Compound	Space group	System	Functional	V/N [Å3/atom]
TlPd2TiO5	P4mm	-	r²SCAN	13.9
Ru2SO6	P1	-	r²SCAN+rVV10	12.2
Sn3P2	R-3m	-	rev-vdW-DF2	24.0
K3Ti3N5	Cmc2_1	-	HSE06	15.8
SmMo2Fe10	Immm	-	r²SCAN	13.8
NiAu2As2	P2_1/c	-	r²SCAN+rVV10	18.0
Cu3CdSbS5	Pm	-	r²SCAN+rVV10	19.9
La12TiCo6	Cm	-	r²SCAN	27.6
YCo3Ti2N4	C2/m	-	r²SCAN	11.1
Sr2Zn2TiN4	P-3m1	-	r²SCAN	13.8
Cu5Te2	R-3m	no spin	r²SCAN+rVV10	17.2
MnTh2N4	I4/mmm	-	r²SCAN	12.9